NbSi2 (niobium disilicide) [P6222], vacancy-mediated Cu diffusion, substitutional on the Si site, paired with V_Si
functional: DFT (r2SCAN)
QTAIM charge of Cu in the ground-state configuration: -0.27 e
magnetic moment of the copper atom in the minimum-energy configuration: 0 μB
ground-state relaxation volume: 0.2 Å³
d_min(Cu-Si) in the lowest-energy configuration: 2.46 Å
d_min(Cu-Nb) in the lowest-energy configuration: 2.67 Å

bare Cu(111), surface Cu atom (bonded to 9 Cu, and to O of the adsorbate; 0.1 Å above the adsorbate-free surface's top heavy atom; one of 2 alike) beside the adsorbed product of the step OH* → O* + H* (earlier: OH is adsorbed alone), coverage 1.14 per nm²
functional: r²SCAN on r²SCAN+rVV10 geometries
remark: the product may have lower forms
ground-state q_Bader(Cu): 0.25 e
Bader charge on Cu in the core-hole state, including the charge of the hole: 0.72 e

pristine Cu2O(111), surface Cu atom (bonded to 2 O, and to Cl of the adsorbate; 0.5 Å below the adsorbate-free surface's top heavy atom) beside reacted Si2Cl6 (split into Cl4Si2 (on Cu and O) and 2 × Cl (on Cu)), areal coverage of 0.81 per square nanometer
functional: r²SCAN on r²SCAN+rVV10 geometries
remark: another termination may be more stable; the surface is metastable, as it has a lower form; other products may be lower; less sure, as electrons probably drifted into a level that the hole pulls down
Bader charge on Cu in the core-hole state, including the charge of the hole: 1.21 e

TiSi (titanium monosilicide) [Pnma], vacancy-mediated Cu diffusion, on the Ti site, paired with a V_Ti, axes b < c < a
functional: DFT (r2SCAN)
q_Bader(Cu) at the transition state: 0.05 e
transition-state copper magnetic moment: 0 μB
relaxation volume ΔV_rel at the transition state: 3.3 Å³
nearest copper-silicon distance at the transition state: 2.45 Å
nearest copper-titanium distance at the transition state: 2.90 Å

Si [Fd-3m], cleavage through a sheet of interstitial Cu in the (111) plane, 1.95 Cu per nm² or 1 per 4 primitive cells of the plane, neutral cell, cut between atomic planes 2.36 Å apart, with Cu on the relaxed surface after cleaving
functional: DFT (r2SCAN)
net Bader charge of copper: -0.13 e
z(Cu) − z(topmost host atom): -2.30 Å

IrSi (iridium monosilicide) [Pnma], vacancy-mediated Cu diffusion, Si sublattice, paired with V_Si, lattice parameters b < a < c
functional: DFT (r2SCAN)
q_Bader(Cu) at the transition state: 0.13 e
transition-state copper magnetic moment: 0 μB
relaxation volume ΔV_rel at the transition state: -1.2 Å³
nearest copper-silicon distance at the transition state: 2.26 Å
nearest copper-iridium distance at the transition state: 2.48 Å